DFT results

With HSE06, we obtain for CrTi2MoN4 (No. 156) (remark: doubtful: it includes the strain energy of another functional's geometry) a formation energy of -0.79 eV per atom. Calculations on NbMo3WAl (No. 8) with r²SCAN-L yield a DOS within ~0.4 eV of E_F of 0.717 states/eV per atom. With optPBE-vdW, we obtain for YZr5In6 (No. 71) (remark: doubtful: it includes the strain energy of another functional's geometry) a formation energy of -0.31 eV per atom. With r2SCAN, we obtain for Sc substituting for Nb in Nb3Rh (Pm-3n) (1 in 24) a ΔE_sub of 0.07 eV. With HSE06+D3(BJ), we obtain for a 2D form of Cu2HfSe3 (No. 11) (2 layers) a computed VBM–CBM gap of 1.18 eV. With HSE06, we obtain for the (100) surface of MgZnO2 (P-4m2) (14.6 Å film) an electron affinity χ of 3.08 eV. Calculations on Bi2SSe2(010) surface (No. 62) (4.1 Å film) with HSE06 yield a mean NN distance of 2.598 Å, a distance between the top and bottom atomic planes of the slab of 2.955 Å and a minimum atomic pair distance r_min of 2.534 Å. With HSEsol+SOC, we obtain for LaRhP(110) surface (No. 109) (4.3 Å film) a DOS within ~0.2 eV of E_F of 0.522 states/eV per atom.